{"compound": "ScInN2", "space_group": "#115", "method": "GGA-PBE", "C13 [GPa]": 108.3, "C33 [GPa]": 153.1, "C44 [GPa]": 59.40}